[r2SCAN+rVV10] SnSe3 (Pnma): density = 5.20 g/cm³, energy above competing phases = 63 meV/atom, cohesive energy = 3.16 eV/atom, states at Fermi level = 0.09 per eV per atom
[r2SCAN] NaNbO3 (I-42d, no. 122): magnetic moment = 0.00 μB per atom
[r2SCAN] BaTa5Ni3 (Pbcm, no. 57): largest atomic moment = 0.09 μB, magnetisation = 0.00 T, size of the spin polarisation at Fermi level = 0.00 %
[HSE06] BeV2O6 (P2, no. 3): magnetic moment = 0.00 μB per atom